| compound | symmetry | functional | longitudinal speed of sound [km/s] | transverse speed of sound [km/s] | Debye temperature [K] | experiment |
|---|---|---|---|---|---|---|
| antifluorite magnesium germanide | Fm-3m | vdW-DF3-opt2 | 5.97 | 3.77 | 443 | Debye temperature = 492 K (single crystal, from elastic constants) |